Calculated properties

Cu2BiKF8 [No. 97]; r²SCAN; energy offset ΔE to the next same-spin valence band: 0.00 eV
RhNiBa2 [No. 160]; r2SCAN+rVV10; nickel site moment: 0.08 μB; rhodium site moment: 0.04 μB